DFT results

amorphous InGaZnO4 of low density (4.75 g/cm³), O atom (bonded to 2 In and 2 Ga; 2.95 Å from the defect) at an O vacancy holding one H (charge +1; as H on metal; the missing O was bonded to 3 In; nearest metals In at 1.9 Å, In at 2.1 Å, In at 2.1 Å, Zn at 3.2 Å and Zn at 3.4 Å); r2SCAN (remark: not checked against measurements; a learned potential made the glass; without the cell's charged background, about 0.2 eV higher per unit of positive charge; with the core hole its sign may differ); O 1s BE shift (initial state only) vs. mean O BE of the defect-free film: -0.14 eV; initial-state contribution to the O 1s binding energy shift, referenced to the same atom with no defect present: 0.23 eV